crystal  symmetry  functional  result
PtGe₂O₆(1 1 0)  P4₂/mnm, no. 136  r2SCAN meta-GGA  surface energy 1.33 J/m²
Er₃O₃SeCl(0 0 1)  P4/nmm, no. 129  r²SCAN+rVV10  surface energy 0.27 J/m²
Cs₂B₃ON₃  P321, no. 150  HSE06 hybrid DFT  calculated band gap 1.47 eV
inverse spinel magnesium orthostannate  Imma, no. 74  r2SCAN meta-GGA  net moment 0.00 μB per atom